Calculated properties

Cu<sub>2</sub>In<sub>4</sub>Se<sub>7</sub> in C2 by r2SCAN+rVV10 => modulus of rigidity 20 GPa, elastic modulus 52 GPa
Tl<sub>2</sub>Sb<sub>3</sub>AsO<sub>12</sub> in P312 by r2SCAN+rVV10 => modulus of rigidity 44 GPa, elastic modulus 117 GPa
Hf<sub>2</sub>GeN<sub>4</sub> in Fd-3m by r2SCAN meta-GGA => modulus of rigidity 140 GPa, elastic modulus 348 GPa
Cu<sub>2</sub>Ta<sub>4</sub>O<sub>11</sub> in P2<sub>1</sub>/c by r2SCAN+U => modulus of rigidity 50 GPa, elastic modulus 139 GPa
GdMnNi2Cu2 in Imm2 by r2SCAN meta-GGA => modulus of rigidity 52 GPa, elastic modulus 137 GPa
Mg2SnN in P63/mmc by r2SCAN meta-GGA => modulus of rigidity 28 GPa, elastic modulus 74 GPa
Ba<sub>2</sub>OSe in Pnma by r2SCAN+rVV10 => modulus of rigidity 21 GPa, elastic modulus 53 GPa
HfNb<sub>7</sub>Mo<sub>4</sub> in P-3m1 by DFT (PBEsol) => modulus of rigidity 45 GPa, elastic modulus 126 GPa
ZrSe2 in R-3m by r2SCAN+rVV10 => modulus of rigidity 17 GPa, elastic modulus 43 GPa
CdIn<sub>2</sub>SnAs<sub>4</sub> in I-4 by r2SCAN+rVV10 => modulus of rigidity 27 GPa, elastic modulus 70 GPa
NaAgZn<sub>4</sub>Sc<sub>2</sub>O<sub>8</sub> in P6<sub>3</sub>/mmc by r2SCAN meta-GGA => modulus of rigidity 46 GPa, elastic modulus 123 GPa
CoSbTe in P2/m by r2SCAN meta-GGA => modulus of rigidity 65 GPa, elastic modulus 160 GPa
Mg<sub>3</sub>Ti<sub>2</sub>AlB<sub>12</sub> in P6mm by r2SCAN meta-GGA => modulus of rigidity 156 GPa, elastic modulus 367 GPa
ZnO by r2SCAN meta-GGA => modulus of rigidity 42 GPa, elastic modulus 115 GPa; vs experiment: shear modulus = 44.2 GPa (zincite, polycrystal, 298 K, 99% dense, ultrasonic interferometry), Young's modulus = 123 GPa (298 K, isotropic average from single-crystal elastic constants)
MgGa<sub>2</sub>SnAs<sub>4</sub> in I-4 by r2SCAN+rVV10 => modulus of rigidity 34 GPa, elastic modulus 86 GPa
Co4Sn6Te3S3 in R3 by r2SCAN meta-GGA => modulus of rigidity 57 GPa, elastic modulus 140 GPa
Na6LiSc14As7S14 in R-3 by r2SCAN+rVV10 => modulus of rigidity 41 GPa, elastic modulus 101 GPa
TaOBr<sub>3</sub> in P2<sub>1</sub>/m by r2SCAN meta-GGA => modulus of rigidity 7 GPa, elastic modulus 18 GPa
NaSmW<sub>2</sub>O<sub>8</sub> in I-4 by r2SCAN meta-GGA => modulus of rigidity 36 GPa, elastic modulus 94 GPa
Mg<sub>2</sub>Fe<sub>3</sub>GeSi<sub>2</sub>N<sub>8</sub> in P1 by r2SCAN meta-GGA => modulus of rigidity 86 GPa, elastic modulus 223 GPa
CsTi<sub>2</sub>V<sub>3</sub>O<sub>12</sub> in R-3c by r2SCAN+U => modulus of rigidity 44 GPa, elastic modulus 113 GPa
CsTeO<sub>2</sub>F in Cm by r2SCAN+rVV10 => modulus of rigidity 13 GPa, elastic modulus 34 GPa
SnAs<sub>2</sub> in Pnnm by r2SCAN meta-GGA => modulus of rigidity 23 GPa, elastic modulus 61 GPa
Cu<sub>21</sub>OTe<sub>16</sub> in Pm by r2SCAN meta-GGA => modulus of rigidity 17 GPa, elastic modulus 46 GPa
NaCuO<sub>2</sub> in Amm2 by r2SCAN+U => modulus of rigidity 27 GPa, elastic modulus 72 GPa
GaSiTe in R-3m by r2SCAN+rVV10 => modulus of rigidity 25 GPa, elastic modulus 60 GPa
RaAl<sub>12</sub>O<sub>19</sub> in P6<sub>3</sub>mc by r2SCAN meta-GGA => modulus of rigidity 126 GPa, elastic modulus 314 GPa
stannite Cu2ZnSiTe4 in I-42m by r2SCAN+rVV10 => modulus of rigidity 28 GPa, elastic modulus 73 GPa
TlLuO<sub>2</sub> in R-3m by r2SCAN meta-GGA => modulus of rigidity 44 GPa, elastic modulus 116 GPa
inverse spinel Mg<sub>2</sub>SnO<sub>4</sub> in Imma by r2SCAN meta-GGA => modulus of rigidity 75 GPa, elastic modulus 192 GPa
ScBr<sub>2</sub>Cl in C2/m by r2SCAN+D4 => modulus of rigidity 12 GPa, elastic modulus 29 GPa
YThBi<sub>3</sub>Te in P4/nmm, spin polarisation off by r2SCAN+rVV10 => modulus of rigidity 28.4 GPa, elastic modulus 74.8 GPa